Simulation summary

compound  space group  system  method  result
InIrSe3  R-3  -  r2SCAN+rVV10 and r2SCAN  electron polaron coupling constant α 0.338; electron-polaron binding energy Eb 4.5 meV; polaron mass for electrons 0.14 m_e; Frohlich coupling strength for holes 1.18; stabilisation energy of the hole polaron 16 meV; mean longitudinal optical phonon energy 13 meV
Ca2Mg2As2O  I4/mmm  300 K  r²SCAN  κL 7.7 W/m·K; monoisotopic lattice thermal conductivity 7.8 W/m·K; phonon thermal conductivity for a grain size of 100 nm 5.7 W/m·K; lattice thermal diffusivity 3.9 mm²/s; isochoric volumetric heat capacity 1.97 MJ/(m³ K); specific-heat-weighted anharmonic phonon linewidth in percent of frequency 1.4